Calculated properties

HSE06 on r2SCAN geometries predicts that a Ga atom (bonded to 4 O; 3.32 Å from the defect) at interstitial H (charge -1; as a hydroxyl; nearest metals Ga at 2.4 Å, Ga at 2.4 Å, Zn at 2.6 Å, Zn at 3.1 Å and Zn at 3.1 Å) in a-InGaZnO4 (remark: such values missed their lab check; a learned potential made the glass; metals trap two of the electrons, and in HSE06 such forms are almost never as stable as charge +1; includes a lasting rearrangement of the glass) has a C_Q(⁷¹Ga) of 15.0 MHz.